Calculated properties

Task: estimate the r2SCAN result for Mg2Ir2Sn in C2/c.
Answer: calculated band gap with spin-orbit coupling 0.00 eV

Q: What does r2SCAN give for La4IrSn in C2/c?
A: The calculated band gap with spin-orbit coupling is 0.00 eV.